DFT results

HSEsol gives chalcopyrite ZnGeSb₂ a net magnetic moment of 0.00 μB per atom.
r²SCAN+rVV10 gives ordered GeSe₀.₇₅S₀.₂₅ (space group No. 2) a volume of 23.0 Å³ per atom.
r²SCAN+rVV10 predicts that MgIn9 (space group P2/m) has a net magnetic moment of 0.00 μB per atom.
r²SCAN+U predicts that Ga₃V₅O₁₂ (space group No. 24) has a volume of 10.7 Å³ per atom.
r2SCAN meta-GGA predicts that MnFe (space group No. 221) has a net magnetic moment of 0.00 μB per atom.
r²SCAN+U gives Ba₃Fe₂O₆ (space group No. 139) a volume of 15.6 Å³ per atom.
r2SCAN meta-GGA predicts that HfTi2TaC3N (space group R3m) has a formation energy of -1.19 eV per atom.
r²SCAN+rVV10 predicts that TlPbCl₃ (thallium lead trichloride) (space group No. 62) has a shear modulus of 7 GPa and a Young's modulus of 20 GPa.